DFT results

amorphous indium gallium oxide with an atomic In:Ga ratio of 2:1, In atom (bonded to 6 O; 3.97 Å from the defect) at an O vacancy (charge +2; the missing O was bonded to 2 In and 2 Ga; nearest metals In at 2.1 Å, Ga at 2.2 Å, In at 2.2 Å, Ga at 2.5 Å and Ga at 3.7 Å) by r2SCAN meta-GGA (remark: not checked against measurements; a learned potential made the glass; without the cell's charged background, about 0.2 eV higher per unit of positive charge; with the core hole its sign may differ) → initial-state In 1s binding-energy shift (relative to its element's mean in the defect-free film) -0.20 eV, initial-state In 1s binding-energy shift (relative to the same atom without the defect) 0.01 eV
w-aluminum nitride, nearest-neighbor Ge_Al–C_N pair, charge -1, spin 1/2, about Cs symmetry, nucleus: Ge with 1 C at 1.91 Å and 3 N at 2.02 to 2.05 Å, part of the defect and with the most spin by HSE06 hybrid DFT (remark: this charge is never the stable one; the isotropic part lacks core polarization) → isotropic ⁷³Ge hyperfine coupling a -505 MHz, axial ⁷³Ge hyperfine coupling b (A∥ = a + 2b) -10.3 MHz
V_O defect in the interface region of a-HfO2 on a-InGaZn4O7, 0.6 Å into the a-InGaZn4O7 from interface 1 by r2SCAN meta-GGA (remark: one site in one model; one charge is only metastable; the glass itself may hold the carrier; the defect moves or rebonds away from this site; a lower state of another sort isn't counted; a lower structure may be missing; the same calculation in HSE06 missed its lab check) → transition level above valence band of amorphous InGaZn4O7 (+2/0) 2.16 eV
tetragonal zirconium silicate (space group I41/amd, #141), N_O center by r2SCAN with HSE06 band edges (remark: such peaks were too low in GaN; this method missed its lab check on levels) → emission peak if radiative (electron capture at charge 0) 2.84 eV
amorphous In-Ga-Zn-O (In:Ga:Zn = 3:1:1), O atom (neighbours In at 2.11 Å (which has 5 O), In at 2.13 Å (6 O), In at 2.24 Å (5 O), In at 2.45 Å (7 O); 2.63 Å from the defect) at interstitial H (charge -1; as H on metal; nearest metals Zn at 1.6 Å, In at 2.0 Å, In at 2.7 Å, Ga at 3.1 Å and In at 3.4 Å) by r2SCAN ΔSCF (remark: not checked against measurements; a learned potential made the glass; usually not the lowest form at this charge; without the cell's charged background, about 0.2 eV higher per unit of positive charge) → core-level O 1s binding-energy shift (relative to its element's mean in the defect-free film) -0.40 eV
rutile (titanium dioxide), Mo_Ti center, charge +1, spin 1/2, about Cs symmetry, nucleus: Ti with 6 O at 1.93 to 2.01 Å, 3.61 Å from the atom with the most spin, mean of 2 alike by HSE06 hybrid DFT (remark: not checked against measurements; its structure isn't quite that of the measured centre) → quadrupole coupling eQVzz/h of ⁴⁷Ti -18.7 MHz, field-gradient asymmetry η 0.37
α-Al2O3 (space group R-3c), interstitial Ag, net spin 1 μB at charge +2 and 0 μB at charge +1 by HSE06 hybrid DFT (remark: the same atoms are lower as another defect; such barriers missed their lab check, and real ones can be far lower) → Marcus capture barrier (hole capture at charge +1) 0.07 eV
TaAl3 (space group I4/mmm), D022 structure, under a constant hydrostatic tension of 2 GPa, in tension along [001], other stresses relaxed, stress and strain counted from the hydrostatic state by r2SCAN meta-GGA → volume change (at 1% tensile strain) 0.7 %, volume change (at 2.5% tensile strain) 1.8 %, volume change (at 5% tensile strain) 3.7 %, volume change (at 7.5% tensile strain) 5.7 %, volume change (at 10% tensile strain) 7.8 %, volume change (at 12.5% tensile strain) 10.0 %
wurtzite gallium nitride, nearest-neighbor Mn_Ga–Li_Ga pair, charge -1, Cs symmetry, local vibrational mode: the 5th highest of 7, in a phonon gap by r2SCAN meta-GGA (remark: its lab check passed, but had no case like this) → isotope shift of the harmonic wavenumber (⁶Li in place of ⁷Li at the defect's Li) 9.5 cm-1, isotope shift of the harmonic wavenumber (¹⁵N in place of ¹⁴N at an N 2.02 Å from the defect's Li) -3.1 cm-1
freestanding (011)-oriented ZrO2 thin film 12 cation layers thick, cut from the ferroelectric orthorhombic Pca2_1 phase, 3 adsorbed H2O per face in a 38 Å² cell, negative face given 1 H⁺ taken from the positive face, polar direction c by r2SCAN+rVV10 (remark: not checked against measurements) → surface stress along the cell's 5.27 Å edge (positive if tensile) -0.20 N/m, surface stress perpendicular to the cell's 5.27 Å edge (positive if tensile) 1.35 N/m, magnitude of the shear surface stress along the cell's 5.27 Å edge 0.10 N/m
interstitial H near SiO2 on the (0001)/(000-1) faces of 4H-SiC, model 3, 1.2 Å into the amorphous SiO2 from interface 1, the Si face, (0001), of 4H-SiC against SiO2, bonded to 1 C at charge +1, bonded to 1 Si at charge -1, Fermi level at the VBM of 4H-SiC, against H2 molecules by r2SCAN meta-GGA (remark: one site in one model; not checked against measurements) → formation energy (charge +1) -1.41 eV, formation energy (charge 0) -0.12 eV, formation energy (charge -1) 2.14 eV
H3PO4-facilitated splitting of the Si–N linkage of SiF3-NHSi(OH)3 (a molecular model of silicon nitride) by water in aqueous media, 3 additional H2O treated explicitly, etchant at 1 mol dm⁻³, associative route as a second alternative to the lowest found by ωB97M-V/SMD//B3LYP-D4 (remark: this method missed its lab check; ωB97M-V's Si-N barriers are far below those from measured etch rates) → Gibbs energy barrier at 25 °C (largest rise from the reactants or any minimum reached first) 68.8 kJ/mol
adsorbate-free Ir(111), O atom (bonded to 3 Ir of the surface; one of 2 alike) of the adsorbed product of the step O2 → O* + O* (O2 dissociates at its O-O bond), at a coverage of 0.98/nm² by RPBE ΔSCF on r2SCAN+rVV10 geometries (remark: the product may have lower forms) → core-level O 1s binding energy (from the Fermi level, calibrated to one measured line) 530.24 eV
hexagonal zirconium diboride (space group P6/mmm, #191), Be_Zr center, element-rich limits at μi = μi(pure element) or where a vacancy formation energy reaches zero, other compounds neglected by r2SCAN meta-GGA (remark: not checked against measurements; may not be converged with the cell's size) → solution energy (Zr-rich, Be from bulk Be) 4.50 eV, solution energy (B-rich, Be from bulk Be) 1.30 eV
SiH2I2* → SiH2I* + I* on F-precovered, Si-terminated NbSi2(10-12) (16.3 F/nm²), cell cross-section 1.53 nm^2 by harmonic transition-state theory on rev-vdW-DF2 (remark: this method missed its lab check on clean surfaces' barriers; the layer has a lower arrangement that the search missed; the surface itself rearranges; the layer rearranges into a higher form than its reference, and a lower one may exist; may include a further rebuilding of the surface; only an estimate, as no saddle converged) → log10 of the reaction probability per collision from the gas (300 °C, if the layer doesn't block it) -21.1
gaseous PtH3F3 by ωB97X-D3(BJ) (remark: a species has a lower, rearranged form) → dipole moment 3.68 D
Mo((CH3)3CN)2 adsorbed on Mo/Si-terminated tetragonal MoSi2(110) by r2SCAN+rVV10//rev-vdW-DF2 (remark: the same calculation in rev-vdW-DF2 missed its lab check) → formation energy (against Mo(s), CH4(g), NH3(g) and H2(g)) 4.82 eV
Wulff-shaped particle of zinc blende (F-43m) ZnO, Δμ(H2O) of -1.5 eV w.r.t. an isolated water molecule at 0 K, bulk and surface contributions only by r2SCAN+rVV10 (remark: this method missed its lab check; rough under about 2 nm) → equivalent sphere diameter below which it is more stable than the wurtzite (P63mc) phase (at that phase's density) 1.2 nm
adsorbate-free Ru(0001), loss peak (mostly the C-O stretch of O bonded to C and Ru) in the infrared difference spectrum (after less before, reacting groups only, field normal to the surface, 20 cm-1 line width) of the step W(CO)5* → W(CO)4* + CO* (earlier: W(CO)6 dissociates at its bond to CO), supercell cross-section 1.0 nm² by r2SCAN+rVV10 (remark: not checked against measurements; the product may have lower forms) → infrared intensity lost (per cell, as that of one line of the same height) 1.6 km/mol
amorphous HfSiO4, reaction Si-O + HBr → Si-Br + H-O of one molecule with one Si-O bond, at one 1.6 Å bond picked as typical, with the attacked Si bonded to 4 O, and the leaving O to 2 Si at an angle of 131° to the bond by r2SCAN on r2SCAN+rVV10 geometries (remark: the same calculation in r2SCAN+rVV10 missed its lab check on reaction energies; a learned potential made the glass; the search is unsure in glasses with a metal; the molecule splits at another bond first; the attacked bond doesn't fully break) → reaction energy (from the free gas and the empty glass, negative if favourable) 1.96 eV
N-decorated O vacancy near the interface of amorphous Al2O3 on amorphous InGaZnO4, 2.4 Å into the a-InGaZnO4 from interface 1 by HISS (remark: one site in one model; a metastable level in HSE06; the glass itself may hold the carrier; the defect moves or rebonds away from this site; includes a wider rearrangement of the stack; the same calculation in HSE06 missed its lab check) → transition level above valence band of amorphous InGaZnO4 (+5/+4) 2.71 eV
bare θ-TaN(0001), ending in Ta, ordered monolayer of the phosphonic acid C8H19O3P (R-PO(OH)2 → RPO3H* + ½ H2, R = octyl), 3.84 molecules/nm², 2 per cell by rev-vdW-DF2 (remark: not checked against measurements; the uncoated surface has a lower, rebuilt form; a head's P has sunk onto the metal, so it's no plain phosphonate; a packing that reacted further is lower, so the layer may not last; a proton has passed between the heads, so the equation gives their average form) → reaction energy per molecule (from the uncoated surface and the gas, negative if favourable) -3.92 eV, reaction energy per area (from the uncoated surface and the gas, negative if favourable) -15.1 eV/nm²
zinc-blende gallium arsenide, C_i center, charge 0, Cs but nearly C2v symmetry, local vibrational mode: the 2nd highest of 2 by r2SCAN meta-GGA (remark: the ground state's spin is unsure) → share of the mode's kinetic energy (on the defect's C) 0.92, share of the mode's kinetic energy (on a Ga 1.96 Å from the defect's C, the higher in share of 2 such) 0.04, share of the mode's kinetic energy (on a Ga 1.96 Å from the defect's C, the lower in share of 2 such) 0.04, angle of the motion from a ⟨110⟩ direction (for the defect's C) 9 degrees
cubic tantalum carbide (space group Fm-3m, #225), pure shear stress on the (001) plane in the [110] direction by RPBE → true shear stress (at 1.4% shear strain) 2.45 GPa, true shear stress (at 3.5% shear strain) 6.16 GPa, true shear stress (at 7% shear strain) 12.2 GPa, true shear stress (at 10.5% shear strain) 17.9 GPa, true shear stress (at 14% shear strain) 23.4 GPa, true shear stress (at 17.5% shear strain) 28.1 GPa
reactant adduct in the vapor-phase protolysis step Hf(NH2)3I + NH3 → Hf(NH2)4 + HI, spin multiplicity 1 by ωB97X-D3(BJ) → H-I distance (bond that the reaction forms) 3.32 Å, H-I Mayer bond order (bond that the reaction forms) 0.00
gas-phase ligand-exchange reaction RuOF4 + AlH(CH3)2 → RuH(O)F3 + Al(CH3)2F by PW6B95-D3(BJ)//ωB97X-D3(BJ) (remark: not checked against measurements; a far lower saddle may exist) → activation enthalpy at 298 K (from separated reactants, singlet path) -42.3 kJ/mol
(100)-oriented Si0.5Ge0.5 with a 2×1 surface whose dimer atoms each carry one H, etch step (*Ge)(*Si)Ge(OH)2 + H2O(g) + H2O(g) → (*Ge)Ge(OH)3 + *SiH + H2O(g) (H2O breaking the Ge-Si back bond, with a second H2O as the proton's relay; once the site has reacted with 1 H2O), at the Ge initially bonded to O at 1.79 and 1.80 Å, Si at 2.40 Å and Ge at 2.44 Å, breaking its 2.40 Å bond, 1.22 nm² cell by HSE06-D3(BJ)//r2SCAN+rVV10 with a ωB97M-V cluster correction (remark: not checked against measurements; one random arrangement of the alloy) → co-adsorption energy of both molecules before reaction (negative if bound) -0.94 eV, reaction energy (from the separated reactants to the separated products) -0.03 eV, reaction energy (from the separated reactants to the adsorbed products, before desorption) -0.25 eV, desorption energy of the gaseous product 0.22 eV
ordered Hf0.5Zr0.5O2 (space group Pc, #7), nearest-neighbor W_Hf–La_Zr pair, polar orthorhombic phase, Hf and Zr in alternate (001) planes, charge -2, spin 3/2, about C1 symmetry, nucleus: Hf with 7 O at 2.04 to 2.25 Å, 3.41 Å from the atom with the most spin by r2SCAN on HSE06 geometries → net spin on the atom (in its Voronoi cell) 0.011 electrons
gas-phase dissociative ionization e⁻ + MoO2(NH2)(iPr-amd) → MoO2(NH2)⁺ + iPr-amd + 2 e⁻, iPr-amd: N,N'-diisopropylacetamidinato by ωB97M-V//ωB97X-D3(BJ) (remark: not checked against measurements) → thermochemical threshold energy at 0 K 12.35 eV
W (space group Pm-3n), V migration by the vacancy mechanism, on W's site, paired with a vacancy of W by r2SCAN meta-GGA → Bader charge of V (at the transition state) 0.78 e, magnetic moment of V (at the transition state) 0 μB, relaxation volume (at the transition state) -8.8 Å³, shortest V-W distance (at the transition state) 2.46 Å
FSG (SiOF) with 7 at.% F (modeled as Si36F8O68), reaction Si-F + H2S → Si-SH + HF of one molecule with one Si-F bond, single 1.58 Å bond chosen as typical, d(Si–F) = 1.58 Å and d(Si–O) = 1.61, 1.61, 1.61 Å at the attacked Si, leaving F coordinated to 1 Si by PBE0-D3(BJ) on r2SCAN+rVV10 geometries (remark: not checked against measurements; the glass is a bond-switching model) → energy of the molecule beside the bond before it reacts (relative to the free gas and the empty glass) 0.77 eV
Ti-doped 3C-SiC (F-43m) with 6.25% of the C sites substituted (3.0×10²¹ cm⁻³), periodic dopant array, charge state q = 0, cell fixed to the undoped r2SCAN lattice, local symmetry 3m, no SOC by HSE06 on r2SCAN geometries (remark: not checked against measurements; the valence band edge is ill-defined) → calculated mean energy of the lowest Ti d level in the gap (above the valence band edge) 1.16 eV, calculated bottom of the lowest Ti d level in the gap (above the valence band edge) 0.91 eV, calculated top of the lowest Ti d level in the gap (above the valence band edge) 1.49 eV, filling of the lowest Ti d level in the gap 100 %, share on Ti of the lowest Ti d level in the gap 45 %